First-principles data

Cu3Sb4Sm3 [I-43d], Cl interstitial (Cl(i)); the study of a defect (r2SCAN, against HSE06's band edges); defect formation energy E_f (E_F at midgap, most favorable chemical potentials): 2.86 eV; interstitial E_f at E_F = E_g/2 (elemental chemical potential): 0.22 eV
FeGa2Pt5 [Cmmm]; r2SCAN, for its lowest face; surface energy γ: 1.58 J m⁻²; Φ: 5.10 eV
Mo2Nb3O12 [Pbcn]; DFT (r2SCAN); calculated density: 3.65 g/cm³; formation energy with respect to competing phases: 154 meV atom⁻¹; cohesion energy: 6.25 eV per atom; Fermi-level density of states: 0.27 per eV per atom
Ag3Ca2In5 [Cmc21]; DFT (r2SCAN); bulk modulus B_0: 57 GPa
Cu2ZnGeTeS3 [Cm], Os on Cu's site; the study of a defect (r2SCAN, against HSE06's band edges); defect formation energy E_f (E_F at midgap, most favorable chemical potentials): 3.03 eV
ordered Rb0.5K0.5Te [P-62m]; r2SCAN+rVV10; shear modulus of elasticity: 7 GPa; Young's modulus: 18 GPa
FeK2NaO3 [Cmce]; DFT (r2SCAN); maximum local magnetic moment: 3.54 μB; saturation magnetization: 0.00 T; energy advantage of parallel spin alignment over the best alternative arrangement: -102 meV per magnetic atom
B2CrTa2 [P4/mbm]; DFT (PBEsol); area-weighted mean surface energy from the Wulff construction: 3.83 J m⁻²; Wulff area ratio A_{hkl}/A_total for the dominant form: 43 %; flatness of the equilibrium crystal shape: 1; elongation of the Wulff polyhedron: 1; Wulff shape sphericity Ψ: 0.96; formation energy of a 5 nm nanoparticle: -0.417 eV per atom
Ca3Ni4Si4 [I-43m]; DFT (r2SCAN); shear modulus of elasticity: 55 GPa; Young's modulus: 140 GPa
LuZrN2 [R-3m]; DFT (r2SCAN); bulk modulus B_0: 227 GPa
C2Hf3N [P-3m1]; DFT (PBEsol); magnetization M: 0.00 μB per atom
FInO3Te (100) surface [P21/c]; r2SCAN+rVV10; ionization potential (semilocal DFT): 7.20 eV; electron affinity E_ea calculated with a semilocal XC functional: 3.68 eV
MgSiSb2 [I-42d]; DD-r2SCANH with spin-orbit coupling; calculated band gap: 1.40 eV
B2Co5GaSc2 (100) surface [P4/mbm], non-spin-polarized; DFT (PBEsol); WF: 3.96 eV
As8Cd8PdSb8Sn7 [P1]; r2SCAN+rVV10; shear modulus of elasticity: 17 GPa; Young's modulus: 45 GPa
ordered Sn0.75Ge0.25O2 [Immm], Mn-for-Ge substitution (Mn(Ge)); the study of a defect (r2SCAN, against HSE06's band edges); defect formation energy E_f (E_F at midgap, most favorable chemical potentials): 0.09 eV; E_form (lowest-energy defect site, midgap E_F, growth conditions favouring the defect): 0.09 eV